Calculated properties

1. monoclinic InGaZnO4 (indium gallium zinc oxide) (space group P2/m), Cr_Ga, Ga and Zn ordered in rows, charge +1, spin 1, about Cs symmetry, nucleus: Zn with 4 O at 1.96 to 2.01 Å, 3.23 Å from the atom with the most spin, mean of 2 alike: DD-PBE0 on HSE06 geometries (remark: the isotropic part lacks core polarization) isotropic hyperfine coupling constant of ⁶⁷Zn 2.80 MHz, Zn-67 anisotropic HFCC A_dip (A∥ = A_iso + 2A_dip) 0.21 MHz
2. ZnO (zinc(II) oxide), (N_O–V_Zn) defect complex, charge -2, spin 1/2, about Cs symmetry, nucleus: Zn with 1 N at 1.91 Å and 3 O at 1.96 to 2.03 Å, 1.91 Å from the atom with the most spin: r2SCAN on HSE06 geometries (remark: the isotropic part lacks core polarization) isotropic hyperfine coupling constant of ⁶⁷Zn -34.9 MHz, Zn-67 anisotropic HFCC A_dip (A∥ = A_iso + 2A_dip) 3.24 MHz